{"formula": "Ti3CoPd2Ge3", "sg": "Amm2", "xc": "PBE", "largest Ti–ligand distance in the first coordination shell [Å]": 3.061}
{"formula": "TiTaAl6", "sg": "C2/m", "case": "under biaxial strain of +2% in the (001) plane", "xc": "PBEsol", "largest Ti–ligand distance in the first coordination shell [Å]": 2.919, "out-of-plane strain normal to (001) [%]": -1.158}
{"formula": "ordered TiPtGe0.5Si0.5", "sg": "Pmn2_1", "case": "-0.5% axial strain in the [010] direction", "xc": "r2SCAN", "largest Ti–ligand distance in the first coordination shell [Å]": 3.395, "mean lateral strain ε_lat [%]": 0.149}
{"formula": "TiNbSi4", "sg": "F222", "case": "-0.75% biaxial strain in the (001) plane", "xc": "PBEsol", "largest Ti–ligand distance in the first coordination shell [Å]": 3.197, "out-of-plane strain normal to (001) [%]": 0.273}
{"formula": "Ti2NbVN4", "sg": "C2/m", "case": "+2.4% biaxial strain in the (001) plane", "xc": "PBEsol", "largest Ti–ligand distance in the first coordination shell [Å]": 2.177, "out-of-plane strain normal to (001) [%]": -1.463}
{"formula": "Ti2RuIrO8", "sg": "Cmm2", "xc": "PBE", "largest Ti–ligand distance in the first coordination shell [Å]": 2.035}
{"formula": "Ti2ZrMoC4", "sg": "C2/m", "case": "under biaxial strain of -1% in the (001) plane", "xc": "r2SCAN", "largest Ti–ligand distance in the first coordination shell [Å]": 2.249, "out-of-plane strain normal to (001) [%]": 0.538}
{"formula": "Ti2VC3", "sg": "Immm", "case": "under biaxial strain of -1% in the (100) plane", "xc": "PBEsol", "largest Ti–ligand distance in the first coordination shell [Å]": 2.132, "out-of-plane strain normal to (100) [%]": 0.559}
{"formula": "TiNb", "sg": "Cmmm", "case": "+1% biaxial strain in the (010) plane", "xc": "PBE", "largest Ti–ligand distance in the first coordination shell [Å]": 2.865, "out-of-plane strain normal to (010) [%]": -1.175}
{"formula": "Ti2VCN2", "sg": "C2/m", "case": "under biaxial strain of -1% in the (100) plane", "xc": "PBEsol", "largest Ti–ligand distance in the first coordination shell [Å]": 2.108, "out-of-plane strain normal to (100) [%]": 0.661}
{"formula": "TiSi2O6", "sg": "C222", "case": "-2% biaxial strain in the (001) plane", "xc": "PBE", "largest Ti–ligand distance in the first coordination shell [Å]": 1.809, "out-of-plane strain normal to (001) [%]": 2.449}
{"formula": "Ba2ZrTiO6", "sg": "Pmm2", "case": "at 2 GPa", "xc": "PBEsol", "largest Ti–ligand distance in the first coordination shell [Å]": 2.049, "ΔV/V0 [%]": -1.286}
{"formula": "ordered Hf0.5Ti0.5N", "sg": "Pmmn", "xc": "PBEsol", "largest Ti–ligand distance in the first coordination shell [Å]": 2.200}
{"formula": "ordered TiW0.5Mo0.5C2", "sg": "C2/m", "case": "under biaxial strain of +3% in the (001) plane", "xc": "r2SCAN", "largest Ti–ligand distance in the first coordination shell [Å]": 2.224, "out-of-plane strain normal to (001) [%]": -1.440}
{"formula": "ZrTi3O8", "sg": "Cm", "case": "+1% biaxial strain in the (010) plane", "xc": "PBEsol", "largest Ti–ligand distance in the first coordination shell [Å]": 2.089, "out-of-plane strain normal to (010) [%]": -0.846}
{"formula": "TiVWGe6", "sg": "P2", "case": "-2.4% axial strain in the [010] direction", "xc": "PBE", "largest Ti–ligand distance in the first coordination shell [Å]": 2.874, "mean lateral strain ε_lat [%]": 0.528}